Calculated properties

- amorphous ternary oxide containing gallium and zinc in a mole ratio of 2 to 1, Ga atom (bonded to 5 O; 3.87 Å from the defect) at an O vacancy with one H 3.0 Å away (charge -1; as H on metal; the missing O was bonded to 2 Ga and 2 Zn; the metals nearest to the vacant site are Ga at 1.1 Å, Ga at 1.7 Å, Zn at 2.5 Å, Ga at 3.2 Å and Zn at 3.4 Å): LAK on r2SCAN geometries (remark: such values missed their lab check; a learned potential made the glass; metals trap two of the electrons; includes a lasting rearrangement of the glass; the sign means little, as η is near 1) ⁷¹Ga quadrupolar coupling constant C_Q 4.7 MHz
- amorphous ternary oxide containing indium and gallium in a mole ratio of 1 to 2, Ga atom (bonded to 4 O; 3.69 Å from the defect) at an O vacancy holding one H (charge +1; as H on metal; the missing O was bonded to 1 In and 2 Ga; nearest metals Ga at 1.9 Å, In at 2.2 Å, Ga at 2.3 Å, Ga at 3.1 Å and Ga at 3.7 Å): LAK on r2SCAN geometries (remark: such values missed their lab check; a learned potential made the glass) ⁷¹Ga quadrupolar coupling constant C_Q 17.6 MHz
- amorphous Ga-Zn oxide (Ga:Zn = 5:1), Ga atom (bonded to 5 O at 1.83 to 2.03 Å), defect-free, quenched sample 5: LAK on r2SCAN geometries (remark: such values missed their lab check; a learned potential made the glass) ⁷¹Ga quadrupolar coupling constant C_Q 18.0 MHz
- amorphous ternary oxide containing indium and gallium in a mole ratio of 1 to 5, Ga atom (bonded to 4 O at 1.83 to 1.85 Å), defect-free, melt-quenched sample 6: LAK on r2SCAN geometries (remark: such values missed their lab check; a learned potential made the glass) ⁷¹Ga quadrupolar coupling constant C_Q 5.3 MHz
- amorphous Ga2O3, Ga atom (bonded to 4 O; 3.42 Å from the defect) at interstitial H (charge +1; as a hydroxyl; nearest metals Ga at 2.5 Å, Ga at 2.5 Å, Ga at 2.6 Å, Ga at 2.8 Å and Ga at 2.8 Å): HSE06 on r2SCAN geometries (remark: such values missed their lab check; a learned potential made the glass) ⁷¹Ga quadrupolar coupling constant C_Q -13.2 MHz
- a-InGaZnO (In:Ga:Zn = 2:3:1), Ga atom (bonded to 4 O at 1.83 to 1.86 Å) (the 3rd highest in coupling of 3 such), defect-free, melt-quenched sample 7: LAK on r2SCAN geometries (remark: such values missed their lab check; a learned potential made the glass) ⁷¹Ga quadrupolar coupling constant C_Q -7.5 MHz